Calculations on V (Im-3m) with r²SCAN-L yield a DOS within ~0.2 eV of EF of 1.793 states/eV per atom and a ⟨vF⟩ of 3.888 10⁵ m/s.

With HISS, we obtain for a (001)-oriented surface of Mg6Pt5Ag (P2/m, no. 10) (d_slab = 6.8 Å) (remark: doubtful) a DOS within ~0.2 eV of EF of 0.259 states/eV per atom.

With HSE, we obtain for a (110) film of Mg2YAg (about 7 Å thick, with Hg for the outermost Mg) a DOS within ~0.2 eV of EF of 0.527 states/eV per atom.

With r²SCAN, we obtain for a (100)-oriented surface of D023 MgAg3 (d_slab = 10.2 Å) (remark: doubtful) a DOS within ~0.2 eV of EF of 0.360 states/eV per atom.

With WC, we obtain for a (10-11) film of Ta7Cr6 (about 8 Å thick, with Co for the outermost Cr) a DOS within ~0.2 eV of EF of 1.298 states/eV per atom, a spin polarisation near the Fermi level of -3.55 % and a largest atomic spin magnetic moment of 0.403 Bohr magnetons.

Calculations on a (11-20)-oriented surface of Sn3Ge4C (P3m1, no. 156) (d_slab = 10.1 Å) with GGA-PBEsol yield a DOS within ~0.2 eV of EF of 0.271 states/eV per atom.

Calculations on TiTa2Mo (Immm, no. 71) with HSE yield a DOS within ~0.2 eV of EF of 0.835 states/eV per atom and a ⟨vF⟩ of 4.673 10⁵ m/s.

Calculations on a (100)-oriented surface of CaRuBN (P4/nmm, no. 129) (d_slab = 5.4 Å) with r²SCAN yield a DOS within ~0.2 eV of EF of 0.503 states/eV per atom.